r2SCAN's bands fitted to HSE06's (with spin-orbit coupling) gives CsLa2CuSe4 [Cmcm] an E$_{g}$ of the adopted band structure in HSE06 with spin-orbit interaction of 1.81 eV.